Computed values

compound  space group  case  functional  remark  result
Ga1 N1  P63mc, no. 186  calcium on the gallium sublattice at a threading edge dislocation with b = 1/3⟨11-20⟩, Burgers vector 1/3⟨11-20⟩, line along [0001], glide plane (1-100), core structure: 5/7 ring, one defect per 10.4 Å of line  r²SCAN  not checked against measurements  charge transition level ε(0/-1) at the dislocation core, relative to the bulk VBM 1.26 eV; charge transition level ε(0/-1) in the bulk, relative to the VBM 0.14 eV
Al1 N1  P63mc, no. 186  arsenic on the nitrogen sublattice at a threading edge dislocation with b = 1/3⟨11-20⟩, Burgers vector 1/3⟨11-20⟩, line along [0001], glide plane (1-100), core structure: 4 ring, one defect per 10.0 Å of line  r²SCAN  not checked against measurements  charge transition level ε(+2/0) at the dislocation core, relative to the bulk VBM 1.36 eV; charge transition level ε(0/-1) at the dislocation core, relative to the bulk VBM 3.04 eV; charge transition level ε(+2/+1) in the bulk, relative to the VBM 0.06 eV; charge transition level ε(+1/0) in the bulk, relative to the VBM 0.73 eV
C1 Si1  F-43m, no. 216  interstitial Si at the core of the pure-edge Lomer dislocation with C core atoms, Burgers vector 1/2⟨110⟩, line along ⟨110⟩, glide plane (001), core structure: 5/7 ring, one defect per 12.3 Å of line  r²SCAN  not checked against measurements; an electronic state is unsure; the crystal between the cell's cores is strongly sheared  charge transition level ε(+2/0) at the dislocation core, relative to the bulk VBM 0.56 eV; charge transition level ε(+3/+2) in the bulk, relative to the VBM 1.28 eV; charge transition level ε(+2/0) in the bulk, relative to the VBM 1.42 eV
In1 P1  F-43m, no. 216  antimony on the phosphorus sublattice at the In-core 90° Shockley partial dislocation, Burgers vector 1/6⟨112⟩, line along ⟨110⟩, glide plane (111), core structure: glide set, with the double-period reconstruction, one defect per 16.7 Å of line  HSE06 on r2SCAN geometries  not checked against measurements; includes the potential of a charged line, which depends on the cell  charge transition level ε(+2/0) at the dislocation core, relative to the bulk VBM 0.91 eV
As1 Ga1  F-43m, no. 216  Au-on-Ga substitution at the As-core perfect 60° dislocation, Burgers vector 1/2⟨110⟩, line along ⟨110⟩, glide plane (111), core structure: glide set, with a 5/7 ring and a single period, one defect per 16.0 Å of line  HSE06 on r2SCAN geometries  not checked against measurements  charge transition level ε(-1/-2) in the bulk, relative to the VBM 0.70 eV
GaSb  F-43m  interstitial H at the Ga core of the 30° Shockley partial, Burgers vector 1/6⟨112⟩, line along ⟨110⟩, glide plane (111), core structure: glide set, with its core atoms paired along the line, one defect per 17.3 Å of line  r²SCAN  not checked against measurements  charge transition level ε(+1/-1) in the bulk, relative to the VBM 0.31 eV
Ge  Fd-3m  N on Ge's site at the 30° Shockley partial, Burgers vector 1/6⟨112⟩, line along ⟨110⟩, glide plane (111), core structure: glide set, with its core atoms paired along the line, one defect per 16.1 Å of line  r²SCAN  not checked against measurements  charge transition level ε(+1/0) in the bulk, relative to the VBM 0.11 eV; charge transition level ε(0/-1) in the bulk, relative to the VBM 0.22 eV
Al1 As1  F-43m, no. 216  Mn_Al at the Al core of the perfect 60° dislocation, Burgers vector 1/2⟨110⟩, line along ⟨110⟩, glide plane (111), core structure: glide set, with a 5/7 ring and a single period, one defect per 16.1 Å of line  r²SCAN  not checked against measurements  charge transition level ε(+1/0) in the bulk, relative to the VBM 0.06 eV; charge transition level ε(0/-1) in the bulk, relative to the VBM 0.38 eV